aqueous oxidation of the Si-H bond of Si(SiH3)(OH)2-H (a cluster model of silicon) by H2O2 with F⁻, stepwise oxidation mechanism, with 3 additional explicit waters, etchant as a preformed complex at 1 M by LC-ωPBE-D3(BJ)/SMD//B3LYP-D4 (remark: this method missed its lab check; the change with temperature is unreliable) → log10 of the Eyring rate per bond in s⁻¹ (80 °C, 1 mol/L of preassociated etchant) -7.0